Computed values

| Crystal | System | Functional | Remark | Common logarithm of the fraction of sites occupied by the intact molecule at equilibrium at 250 °C, disregarding reactions |
|---|---|---|---|---|
| H/O/TiN(111) with a full O layer on the next-layer N sites and an H:O ratio of 1:3, H sitting on O | trichloro(cyclopentadienyl)hafnium adsorbed, 0.93 nm² cell, gas at 10 Pa | transition-state theory on rev-vdW-DF2//r2SCAN+rVV10 | not checked against measurements | -6.9 |